Calculated properties

Task: estimate the HSE06 hybrid DFT result for a neutral Se vacancy (next to 3 Cr) in Cr3GaHfSe8 (R3m) (26-atom cell, from the pure elements) (remark: doubtful: it includes the strain energy of another functional's geometry).
Answer: formation energy 1.96 eV

Task: estimate the r2SCAN meta-GGA result for a neutral iron vacancy (VFe) in tetragonal FeCoHfSi₂ (No. 119) (25-site supercell, all Δμ = 0 relative to the elemental phases).
Answer: formation energy 0.65 eV

Q: What does r2SCAN+D3(BJ)-ATM give for a neutral palladium vacancy (VPd) in orthorhombic MgPdCuO₄ (No. 74) (28-site supercell, all Δμ = 0 relative to the elemental phases)?
A: The formation energy is 4.24 eV.

Task: estimate the HSE06 hybrid DFT result for a neutral tin vacancy (VSn) (next to 3 Ge and 1 Sn) in monoclinic Sn₂GeSi (No. 8) (24-site supercell, all Δμ = 0 relative to the elemental phases) (remark: doubtful: it includes the strain energy of another functional's geometry).
Answer: formation energy 2.73 eV

Q: What does r2SCAN meta-GGA give for a neutral palladium vacancy (VPd) in tetragonal RuPt₆Pd (No. 123) (32-site supercell, all Δμ = 0 relative to the elemental phases)?
A: The formation energy is 0.86 eV.

Task: estimate the PET-MAD-S 1.6 (machine-learned potential) result for neutral nitrogen in an interstitial position (Nᵢ) in tetragonal ZrPd₂Si₂ (No. 139) (25-site supercell, all Δμ = 0 relative to the elemental phases).
Answer: formation energy 0.38 eV

Q: What does r2SCAN meta-GGA give for neutral antisite calcium on the iridium sublattice (CaIr) in tetragonal BaCaIr₂N₂ (No. 115) (24-site supercell, all Δμ = 0 relative to the elemental phases) (remark: doubtful)?
A: The formation energy is 1.04 eV.

Q: What does HSE06 hybrid DFT give for a neutral molybdenum vacancy (VMo) (next to 3 C and 3 N) in hexagonal NbMo₃C₂N₂ (No. 187) (32-site supercell, all Δμ = 0 relative to the elemental phases) (remark: doubtful: it includes the strain energy of another functional's geometry)?
A: The formation energy is 4.14 eV.